Calculated properties

regular C-C bond with added O near the interface of SiO2 on the polar faces of 4H-SiC (model 4), 1.1 Å into the 4H-SiC from interface 1, the Si face, (0001), of 4H-SiC against SiO2 by r²SCAN (remark: one site in one model; a metastable level in HSE06; the passivant doesn't stay bonded at the defect; the defect moves or rebonds away from this site; includes a wider rearrangement of the stack; the same calculation in HSE06 missed its lab check) → Et − Ev (+2/+1), 4H-SiC 0.60 eV, Et − Ev (+1/0), 4H-SiC 0.41 eV